[B3LYP-D4/C-PCM] MoO2(OH)-OMoO2OH (MoO3 cluster model) + F⁻ at TS1 of aqueous Mo-O bond cleavage, 6 further explicit waters, etchant at 1 mol/L, a path on which the metal first binds the new group; at this point: Mo-F forms and H transfer: interatomic distance r(Mo-O) for the bond to the departing group = 1.875 Å, magnitude of the imaginary vibrational frequency = 370 1/cm, Mo-F distance (forming bond) = 2.444 Å, attack angle relative to the bond to the leaving group = 76 deg
[HSE06] O vacancy occupied by a single H atom in amorphous Al-Sn-Zn-O (Al:Sn:Zn = 1:2:4) (remark: a learned potential made the glass; not checked against measurements; leaves out levels buried in the valence band; some of its traps are shallow in r2SCAN, and may ionise in a larger cell): standard deviation across sites of the occupied Kohn–Sham defect state energy, in the -1 charge state = 0.23 eV
[binary-encounter-Bethe (BEB) theory on Hartree-Fock orbitals with an ωB97M-V threshold] gaseous S(NEt2)2, name: bis(diethylamido)sulfur (remark: not checked against measurements): Maxwellian EII rate coefficient at kT_e = 2 eV = 8e-16 m³/s, Maxwellian EII rate coefficient at kT_e = 3 eV = 5.8e-15 m³/s, Maxwellian EII rate coefficient at kT_e = 5 eV = 3.6e-14 m³/s, Maxwellian EII rate coefficient at kT_e = 10 eV = 1.9e-13 m³/s
[r2SCAN ΔSCF on r2SCAN+rVV10 geometries] (-111)-oriented monoclinic HfO2 after surface hydroxylation (2.3 × 10¹⁴ terminal and 2.3 × 10¹⁴ bridging OH groups/cm²), Si atom (in I3Si; bonded to 3 I, and to O of the surface) of reacted SiI4 (split into I3Si (on Hf and O) and I (on Hf)), adsorbed at an areal density of 0.76/nm² (remark: its lab check passed, but had no case like this; other products may be lower): Si 2p3/2 binding energy (referenced to the vacuum level of the adsorbate-free surface, calibrated to one measured line) = 107.80 eV
[optB88-vdW//rev-vdW-DF2] reaction MoF5* + SiCl3* → MoF4* + SiCl3F* on the Si-terminated Mo5Si3(110) surface (remark: the same calculation in rev-vdW-DF2 missed its lab check; a much lower path may exist; further bonds break past the saddle): barrier height from the separately adsorbed reactants = 1.56 eV
[PBEsol on HSE06 geometries] quartz (SiO2) (space group P3221, no. 154), Si-site Zr complexed with the Li interstitial (Zr_{Si}–Li_{i}), charge 0, spin 1/2, about C2 symmetry, nucleus: O with 2 Si at 1.62 Å, 3.51 Å from the atom with the most spin, mean of 2 alike: ¹⁷O A_iso = -5.91 MHz, anisotropic ¹⁷O hyperfine coupling constant b (A∥ = a + 2b) = -0.42 MHz, electric quadrupole interaction constant eQV_zz/h of O-17 = -5.19 MHz, local spin population from Voronoi analysis = 0.008 electrons
[ωB97M-V//r2SCAN+rVV10] six-coordinated surface site of ScF3(100), reaction Sc* + 3 F* + 2 CO(g) → Sc vacancy + ScF3(CO)2(g) at a top Sc atom (originally bonded to 6 F), A = 1.62 nm² per surface cell (remark: not checked against measurements; includes a rearrangement of the surface; the vacancy's form may be peculiar to r2SCAN+rVV10): ΔE_overall per atom removed = 3.57 eV
[PBEsol] Sc-substituted perovskite BaZrO3 (1 Sc_Zr + 1 H_i per 8 f.u.), stress-free Pm cell, most stable ordering found, pseudocubic frame with a ≤ b ≤ c, single-domain state at 0 K, strain held fixed (remark: not checked against measurements): b-axis relative permittivity between −1 and +1 MV/cm = 53.4, electric-field-induced polarisation at 1 MV/cm along the stiffer of +b and −b = 4.57 μC/cm², energy stored per unit volume in a 1 MV/cm field along the stiffer of the ±b directions = 2.26 J/cm³, b-axis polarization induced by a 1 MV/cm field of the softer polarity = 4.70 μC/cm², stored energy density ∫E dP from 0 to 1 MV/cm along b, on the softer side of the P–E curve = 2.34 J/cm³
[rev-vdW-DF2] H diffusion into the Ru(10-10) surface, 7 H adatoms per cell (10.1 per nm²), the least tightly bound one going from its lowest-energy absorbed state up to 2.15 Å deep to the lowest-energy one 2.15–4.3 Å deep, the rest staying on the surface (remark: not checked against measurements; the saddle leads to a state with another adatom moved): overall barrier height excluding zero-point energy = 0.65 eV, ZPE correction to the activation energy = 0.06 eV, pre-exponential factor at 300 °C = 8.7e+12 s⁻¹
[r2SCAN] amorphous ternary oxide containing gallium and zinc in a mole ratio of 1 to 5, Zn atom (bonded to 4 O; 3.71 Å from the defect) at an O vacancy holding one H (charge -1; as H on metal; the missing O was bonded to 2 Ga and 1 Zn; nearest metals Ga at 1.4 Å, Ga at 1.6 Å, Zn at 1.7 Å, Zn at 3.2 Å and Zn at 3.3 Å) (remark: such values missed their lab check; a learned potential made the glass; it may ionize in a larger cell; metals trap two of the electrons, and in HSE06 such forms are almost never as stable as charge +1): nuclear quadrupole coupling constant C_Q of ⁶⁷Zn = -24.2 MHz, EFG asymmetry parameter η = 0.73
[HSE06 ΔSCF on r2SCAN geometries] amorphous indium gallium zinc oxide with an atomic ratio of In:Ga:Zn = 10:1:1, In atom (neighbours O at 2.17, 2.20, 2.21, 2.29 and 2.31 Å; H at 1.81 Å; nearest metal In at 3.36 Å; 1.81 Å from the defect) at interstitial H (charge -1; as H on metal; nearest metals In at 1.8 Å, In at 2.6 Å, In at 2.9 Å, In at 3.0 Å and In at 3.1 Å) (remark: not checked against measurements; a learned potential made the glass; the structure isn't a minimum in HSE06; usually not the lowest form at this charge; without the cell's charged background, about 0.2 eV higher per unit of positive charge): In 3d core-level shift (CLS) from the mean In binding energy in the pristine film = -0.43 eV
[r2SCAN+rVV10] InAs (110) surface, otherwise clean, reaction SiH3* → SiH2* + H* (decomposition of an adsorbed fragment; the group's H moves to a surface In atom that is two bonds from its site, and its Si atom bonds to a surface As atom that is bonded to its site) at two bonded surface atoms (In-SiH3 and As-H), lateral cell area of 1.57 nm²: QTAIM (Bader) charge of the reacting As atom at the transition state = -0.45 e, QTAIM (Bader) charge of the reacting Si atom at the transition state = 1.86 e, QTAIM (Bader) charge of the reacting H atom at the transition state = -0.53 e
[G0W0@ωB97X-D3(BJ)//ωB97X-D3(BJ)] gaseous Mn(OAc)2, name: bis(acetato)manganese (remark: not checked against measurements): ionisation energy of occupied level 1, counted from the highest, degenerate levels grouped = 10.0 eV, ionisation energy of occupied level 2, counted from the highest, degenerate levels grouped = 11.0 eV, ionisation energy of occupied level 3, counted from the highest, degenerate levels grouped = 11.3 eV, ionisation energy of occupied level 4, counted from the highest, degenerate levels grouped = 11.3 eV, ionisation energy of occupied level 5, counted from the highest, degenerate levels grouped = 11.6 eV, ionisation energy of occupied level 6, counted from the highest, degenerate levels grouped = 11.6 eV
[r2SCAN] CdTe:Li (F-43m, N_Li = 9.0×10²⁰ cm⁻³, 6.25% of Cd sites), neutral dopant in a periodic supercell, lattice parameters fixed at undoped r2SCAN+rVV10 values, -43m site symmetry (remark: not checked against measurements): mean NN distance d_NN of Li = 2.734 Å, magnitude of the Li off-centring from the lattice site = 0.00 Å, mean radius R_1 of the replaced atom's first coordination shell in the dopant-free host = 2.822 Å
[r2SCAN] amorphous indium gallium zinc oxide with an atomic ratio of In:Ga:Zn = 3:2:1, 17 non-hydroxyl O atoms (those within 4 Å of the defect) at an O vacancy holding two H (charge +2; as one H on metal and a hydroxyl; the missing O was bonded to 1 In, 1 Ga and 1 Zn; nearest metals Zn at 1.9 Å, Ga at 1.9 Å, In at 2.3 Å, Ga at 3.3 Å and In at 3.7 Å) (remark: not checked against measurements; a learned potential made the glass; without the cell's charged background, about 0.2 eV higher per unit of positive charge): average initial-state O 1s BE shift vs. the same atoms in the defect-free cell = 0.20 eV
[r2SCAN+rVV10] atomic N adsorbed on hydroxylated tetragonal SrTiO3(001), SrO-ended, with 3.3 OH that bridge two Sr and 3.3 lattice OH per nm², coverage 0.83 per nm² (remark: the real surface's reconstruction is left out; the surface is metastable, as it has a lower form; a bond of the surface opens): deformation energy of the substrate = 3.89 eV, interaction term of the adsorption energy, with adsorbate and surface in their deformed geometries = -5.68 eV, E_c^nl contribution to E_ads = -0.11 eV, zero-point vibrational energy difference upon adsorption = 0.11 eV, highest-frequency harmonic mode of the adsorbate = 1288 1/cm